Calculated properties

| Formula | Symmetry | Case | Functional | PBE decomposition energy Ed (compound minus competing-phase mixture) [meV per atom] |
|---|---|---|---|---|
| Pt2C2O2Cl3 | Cm | compare: mixture | PBE against the same mixture | 93 |
| PdZnF₆ | R3̄ | compare: mixture | PBE against the same mixture | -69 |
| cubic K2SiH6 | Fm-3m | compare: mixture | PBE against the same mixture | -55 |
| Cu₂Li₄Na₃Cl₁₁ | P1̄ | compare: mixture | PBE against the same mixture | 32 |
| S₄P₂F₁₂ | C2/m | compare: mixture | PBE against the same mixture | 6 |
| ReO₃Br | Cm | compare: mixture | PBE against the same mixture | 33 |
| Sm₂Sr₅O₈ | P3̄m1 | compare: mixture | PBE against the same mixture | 74 |
| NbAl4 | P4/nmm | compare: mixture | PBE against the same mixture | 27 |
| Ta₃Ti₂Si₃ | P6₃/mcm | compare: mixture | PBE against the same mixture | 40 |
| HfPbO₃ | R3c | compare: mixture | PBE against the same mixture | 8 |
| TaYBa₂O₆ | Fm3̄m | compare: mixture | PBE against the same mixture | -51 |
| MoBa₃O₆ | P2₁/c | compare: mixture | PBE against the same mixture | 17 |
| TlLu(PO4)2 | C2/m | compare: mixture | PBE against the same mixture | 27 |
| SiPN₃ | Cc | compare: mixture | PBE against the same mixture | 12 |
| CdLi₂Cl₄ | P2₁/m | compare: mixture | PBE against the same mixture | 26 |
| β-Cu2P2O7 | C2/m | compare: mixture | PBE against the same mixture | -6 |